Calculated properties

r²SCAN predicts that tetragonal Mg2Sn5 in I-4m2 has a magnetic moment per atom of 0.0 μB/atom.
r²SCAN predicts that LuRuO3 in Pnma has a magnetic moment per atom of 0.0 μB/atom.
r²SCAN predicts that hexagonal NaAu2Sn in P63/mmc has a magnetic moment per atom of 0.0 μB/atom.
r²SCAN gives orthorhombic PtCd3Zn in Cmme a magnetic moment per atom of 0.0 μB/atom.
GGA-PBE gives tetragonal SrRu2As2 in I4/mmm a magnetic moment per atom of 0.0 μB/atom.
r²SCAN gives Ca3MgCo2Ni6 in Pm a magnetic moment per atom of 0.4 μB/atom.
GGA-PBE predicts that cubic Ca2Pb in Fm-3m has a magnetic moment per atom of 0.0 μB/atom.
r²SCAN predicts that monoclinic Cs2SiSe3 in C2/m has a magnetic moment per atom of 0.0 μB/atom.
r²SCAN+U+rVV10 gives rhombohedral ZnInI4Br in R3 a magnetic moment per atom of 0.0 μB/atom.
r²SCAN+U+rVV10 predicts that johannsenite (CaMnSi2O6) has a magnetic moment per atom of 0.0 μB/atom.
r²SCAN+rVV10 predicts that orthorhombic Au2ThF6 in Ibam has a magnetic moment per atom of 0.0 μB/atom.
r²SCAN+rVV10 predicts that orthorhombic LiMg2InSe4 in Pmn21 has a magnetic moment per atom of 0.0 μB/atom.
r²SCAN gives Be2SiO4 in R-3 a magnetic moment per atom of 0.0 μB/atom.
r²SCAN+D4 gives rhombohedral Li4BiS2Br3 in R-3m a magnetic moment per atom of 0.0 μB/atom.
HSE gives cubic TiSiO4 in F-43m a magnetic moment per atom of 0.0 μB/atom.
GGA-PBE predicts that orthorhombic WNiBe in Pnma has a magnetic moment per atom of 0.0 μB/atom.
r²SCAN predicts that Mn3Ni4As3 in I-4m2 has a magnetic moment per atom of 1.2 μB/atom.
r²SCAN predicts that HfPtGe in Pnma has a magnetic moment per atom of 0.0 μB/atom.
r²SCAN predicts that tetragonal Fe3Co5B2 in P4/mbm has a magnetic moment per atom of 1.5 μB/atom.
r²SCAN gives orthorhombic Na2Ag2GeO4 in Pban a magnetic moment per atom of 0.0 μB/atom.
GGA-PBE predicts that orthorhombic MnSe in Cmcm has a magnetic moment per atom of 0.0 μB/atom.
r²SCAN predicts that Li2LaAg2 in I4/mmm has a magnetic moment per atom of 0.0 μB/atom.
r²SCAN+rVV10 predicts that monoclinic RbSb2 in C2/m has a magnetic moment per atom of 0.0 μB/atom.
r²SCAN gives orthorhombic CsCuHfS3 in Cmcm a magnetic moment per atom of 0.0 μB/atom.